We ran PBEsol on Li2EuGeS4 (I-42m) ((100) in-plane biaxial strain of +1.5%) and found that its largest atomic spin magnetic moment is 6.613 μB, its elastic strain energy is 2.137 meV/atom and its avg. in-plane stress (+ = tension) is 1.275 GPa.